Compound; Space group; Case; Functional; Binding energy with respect to E_F [eV]; Core-level shift (CLS) [eV]; Core-level shift excluding final-state screening [eV]; Screening contribution to the core-level shift [eV]
L12 Pt3Ag; Pm-3m; Ag 3d core electrons, reference: silver, in space group 225; DFT-r2SCAN; 367.57; -0.73; -0.53; -0.20
LaAg8Zn4; I4/mmm; Ag 3d core electrons, reference: silver, in space group 225; DFT-r2SCAN; 368.58; 0.28; 0.33; -0.06
Zr6Co7Al16; Fm-3m; Al 2p core electrons, reference: aluminium, in space group 225; DFT-r2SCAN; 71.90; -0.80; -1.10; 0.31
MoSi2-type TaNi2; -; Ni 2p core electrons, reference: NiAl, in space group 221; DFT-r2SCAN; 852.77; -0.03; 0.10; -0.13